| formula | symmetry | system | method | remark | result | measured |
|---|---|---|---|---|---|---|
| rutile GeO2 | P42/mnm, no. 136 | F incorporated on the O sublattice (F_O), 6.25% F-doped | r²SCAN | - | calculated largest E_g near the Fermi energy 1.751 eV; calculated HOMO-LUMO gap 0.000 eV | undoped GeO2 (rutile, P42/mnm): band gap 4.68 eV |
| tetragonal ordered Hf0.8Ti0.2Zn | P4/mmm, no. 123 | (101) facet, thickness t = 6.3 Å | PET-OMat-S+D3(BJ) (machine-learned potential) | - | specific surface energy 2.26 J m-2 | - |
| rhombohedral Al5B2N7 | R3m, no. 160 | - | BLYP | - | calculated largest E_g near the Fermi energy 3.099 eV; calculated HOMO-LUMO gap 3.099 eV | - |
| orthorhombic NaPdPS4 | Fmmm, no. 69 | neutral S vacancy (V_S), relative to the pure elements, supercell of 28 atoms | WC | doubtful: it includes the strain energy of another functional's geometry | formation energy 1.71 eV | - |
| tetragonal Au3Ag2 | I4/mmm, no. 139 | (110) facet, thickness t = 8.1 Å | PBEsol | doubtful | electronic density of states near the Fermi level (within about 0.2 eV) 0.289 states/eV per atom | - |
| tetragonal AlB2P2As | I-4m2, no. 119 | (100) facet, thickness t = 3.4 Å | HSE12 | - | ionization potential (IP) 5.66 eV | - |
| Au4Cu2Li2Zn | C2/m | - | r2SCAN+SOC | - | electronic density of states near the Fermi level (within about 0.4 eV) 0.261 states/eV per atom; mixing enthalpy with respect to C2/m Au4Cu2Zn3 and C2/m Au4Cu2Li3 -11.07 meV per atom | - |
| hexagonal ordered Zr3Ga0.5Al0.5 | P-6m2, no. 187 | neutral Zr vacancy (V_Zr) (site 1 of 2), 24-atom host supercell | HSE06 | - | electronic density of states near the Fermi level (within about 0.4 eV) 0.672 states/eV per atom | - |
| orthorhombic Ba3LaTe4 | Cmmm, no. 65 | - | HSEsol | - | electronic density of states near the Fermi level (within about 0.4 eV) 0.279 states/eV per atom | - |
| triclinic Cd2Hg4Se3S3 | P1, no. 1 | - | r²SCAN | doubtful | enthalpy of formation -0.39 eV atom⁻¹ | - |
| Li4YLu3Pt4Ge4 | P-43m | - | PET-OMAD-S (machine-learned potential) | - | compression modulus 110 GPa | - |
| monoclinic PtCuTe4 | P2/m, no. 10 | - | HSE06 | - | electronic density of states near the Fermi level (within about 0.4 eV) 0.367 states/eV per atom | - |